{"formula": "trigonal Ni2Al3", "sg": "P-3m1, #164", "case": "vacancy-mediated migration of Li, substitutional on the Ni site, paired with V_Ni", "xc": "PBEsol on r2SCAN geometries", "remark": "the same calculation in r2SCAN missed its lab check; the whole cell distorts, so it may depend on the cell's size", "diffusion activation energy at constant vacancy concentration [eV]": 2.44}
{"formula": "O_i near the SiO2/Al0.25Ga0.75N interfaces (polar faces of Al0.25Ga0.75N)", "case": "0.3 Å into the amorphous SiO2 from interface 2, the N face, (000-1), of Al0.25Ga0.75N against SiO2, bonded to 1 Ga + 1 O + 1 Si at charge +2, bonded to 1 Ga + 1 Si at charge -2, Fermi level at the VBM of Al0.25Ga0.75N, against O2 molecules", "xc": "r2SCAN meta-GGA", "remark": "one site in one model; not converged with the cell's size; an unsure charge correction; its depth differs with its charge; not checked against measurements", "formation energy, charge state -2 [eV]": 3.23}
{"formula": "monoclinic As2Se3", "sg": "P21/c, #14", "case": "Ar interstitial defect", "xc": "r2SCAN+rVV10", "Q_Bader(Ar), q = 0 [e]": -0.06, "Q_Bader(Ar), q = -2 [e]": -0.06}
{"formula": "4H-SiC", "sg": "P63mc", "case": "Al on Si's site next to interstitial C, in its lowest form at each charge", "xc": "HSE06 hybrid DFT", "remark": "not checked against measurements", "Ω_rel at q = 0 [Å3]": 13.9, "formation energy sensitivity to equibiaxial tensile strain in the (001) plane for the defect with charge 0, ∂E_form/∂ε [meV/%]": -438, "strain derivative of the defect formation energy for uniaxial stress along [100] (tensile strain positive), charge state 0, minimum over defect orientations [meV/%]": -300, "dE_f/dε for uniaxial stress ∥ [100] (ε > 0 in tension, q = 0, max. over orientations) [meV/%]": -110}
{"formula": "unmodified rhodium (111)", "case": "ordered monolayer of the amine C12H27N (R-NH2 → RNH2*, R = dodecyl), 4.02 molecules per square nanometre, with 1 in the computational cell", "xc": "rev-vdW-DF2", "remark": "this kind of calculation missed its lab check", "height of the monolayer's topmost atom above that of the uncoated surface, excluding hydrogen atoms [Å]": 12.6}
{"formula": "MFM capacitor of tetragonal (P4mm) KNbO3 (001) with its Ru-terminated RuAl(001) top and bottom electrodes shorted", "case": "16 cation planes thick, ending in NbO2 below and KO above, CsCl-type RuAl strained to fit the film, abrupt single-domain model, polarized away from the top interface, planes counted from the interface that the polarization points away from", "xc": "r2SCAN+rVV10", "remark": "not checked against measurements; the electrode is strained by up to 5.8%", "DOS at the Fermi level in cation layer 7 [per eV per cation]": 4.7e-05, "DOS at the Fermi level in cation layer 8 [per eV per cation]": 0.0041, "DOS at the Fermi level in cation layer 9 [per eV per cation]": 0.00019, "DOS at the Fermi level in cation layer 10 [per eV per cation]": 0.021, "DOS at the Fermi level in cation layer 11 [per eV per cation]": 0.00071, "DOS at the Fermi level in cation layer 12 [per eV per cation]": 0.074}
{"formula": "h-BN", "sg": "P63/mmc, #194", "case": "defect pair of a vacancy on the N sublattice and C on the B site, at the measured lattice, charge 0, atom: N with 1 C at 1.38 Å and 2 B at 1.46 to 1.47 Å, 1.4 Å from the defect", "xc": "r2SCAN meta-GGA", "remark": "the vacancy's electrons may be shared out unevenly", "N Bader charge q (ground state) [e]": -1.92, "defect-induced change in the Bader charge on nitrogen [e]": 0.30}
{"formula": "β-Si3N4(0001) with NH2 at 6.0 × 10¹⁴ cm⁻² and NH at 6.0 × 10¹⁴ cm⁻²", "case": "reaction N-Zr(C5H5)(NMe2)2* + NH3 + NH3 → N-Zr(C5H5)(NH2)(NMe2)* + HNMe2 + NH3 (co-reactant's ligand exchange; following N-H* + ZrCp(NMe2)3 → N-Zr(C5H5)(NMe2)2* + HNMe2; the grafted Zr is bonded to one NH of the surface), 1.50 nm² supercell", "xc": "HSE06-D3(BJ)//r2SCAN+rVV10", "remark": "r2SCAN+rVV10 missed its lab check on barriers", "E_act (adsorbed reactants → TS) [eV]": 0.76, "relative energy of the TS (separated reactants = 0) [eV]": 0.18, "backward activation energy from the adsorbed product complex [eV]": 0.48, "overall barrier for reaction and desorption, taken as the largest uphill energy difference from any earlier to any later state [eV]": 0.79}
{"formula": "TiB2", "sg": "P6/mmm", "case": "AlB2-type structure, in shear on (0001) along [1-100], other stresses relaxed", "xc": "r2SCAN meta-GGA", "min. phonon freq. (24.5% shear strain, small-supercell q-points, excl. Γ acoustic modes, imaginary if < 0) [THz]": 1.89}
{"formula": "amorphous In-Ga-Zn-O (In:Ga:Zn = 3:2:1)", "case": "O atom (bonded to 3 In and 1 Zn at 2.03 to 2.22 Å), pristine, quenched model 5", "xc": "r2SCAN meta-GGA", "remark": "such values missed their lab check; a learned potential made the glass", "C_Q(¹⁷O) [MHz]": -2.40, "quadrupolar asymmetry parameter ηQ": 0.63}
{"formula": "crystalline InGaZnO4 (R3m) at a substitutional As doping level of 1.4×10²¹/cm³ (Zn-site fraction 11.1%)", "case": "crystal with Ga and Zn in separate layers, ordered array of neutral dopants, lattice fixed at undoped r2SCAN, site symmetry 1, no SOC", "xc": "HSE06 on r2SCAN geometries", "remark": "not checked against measurements; another form is close in energy, and other methods may prefer it", "band velocity at EF normalised to the undoped value after correction for band folding by the dopant array": 0.97, "spectral weight of the band crossing EF after unfolding [%]": 88, "As band character at EF [%]": 1.5, "host band weight on the substitution site before doping (at the Fermi surface) [%]": 0.9}
{"formula": "cubic ordered Ga0.75Al0.25P", "sg": "P-43m, #215", "case": "Pd on the Al site, chemically ordered alloy", "xc": "HSE06 hybrid DFT", "remark": "less sure for a partly filled d or f shell", "(0/+1) defect level above the top of the valence band [eV]": 0.44, "(0/+1) defect level below the bottom of the conduction band [eV]": 1.85, "(-1/0) defect level above the top of the valence band [eV]": 0.86, "(-1/0) defect level below the bottom of the conduction band [eV]": 1.43, "(-2/-1) defect level above the top of the valence band [eV]": 1.62, "(-2/-1) defect level below the bottom of the conduction band [eV]": 0.67}
{"formula": "V_Si near the interface of Al2O3 on the 4H polytype of SiC, (0001) face", "case": "Al2O3 on Si-face 4H-SiC(0001), interface 1, 5.9 Å deep in the 4H-SiC, site with 4 C neighbours", "xc": "HSE06 hybrid DFT", "remark": "one site in one model; this method missed its lab check", "vertical (-1 → -2) level relative to the valence band maximum of 4H-SiC [eV]": 2.75, "E_rel (q: -1 → -2, after the vertical transition) [eV]": 0.35, "vertical (-2 → -1) level relative to the valence band maximum of 4H-SiC [eV]": 2.04, "E_rel (q: -2 → -1, after the vertical transition) [eV]": 0.37, "configuration coordinate displacement ΔQ for the -1/-2 transition [amu^½ Å]": 0.9}
{"formula": "wurtzite-phase Zn0.67Mg0.33O (0001) layer between two grounded Ta-terminated TaC (111) contacts", "case": "8 cation planes thick, ordered alloy with zigzag chains of the rarer cation, rock-salt TaC strained to fit the film, single domain, at the interface that the polarization points toward", "xc": "r2SCAN+rVV10", "remark": "not checked against measurements; an interface reacted", "distance between the film's outermost cation plane and the first electrode plane [Å]": 2.26, "corrugation of the electrode plane nearest the film [Å]": 0.01, "Bader charge summed over the near half of the electrode, per interface area [e/nm²]": 2.02, "mean Bader charge on the outermost oxygen atoms of the film [e]": -1.41, "maximum vertical offset Δz of the film's O from its outermost cations (positive toward the electrode) [Å]": -0.64}
{"formula": "O vacancy with added H and Cl near the interface of SiO2 on Si0.75Ge0.25(001) strained to Si", "case": "at a depth of 0.3 Å in the Si0.75Ge0.25 from interface 1", "xc": "HSE06 hybrid DFT", "remark": "one site in one model", "spin-only total magnetic moment of the supercell, charge state 0 [μ_B]": 0.00}
{"formula": "the gas-phase dissociative ionization e⁻ + Nb(O)H(OiPr)2 → Nb(O)H(OiPr) + OiPr⁺ (rearranged) + 2 e⁻", "xc": "ωB97M-V//ωB97X-D3(BJ)", "remark": "not checked against measurements", "thermochemical reaction threshold ΔE(0 K) [eV]": 10.48}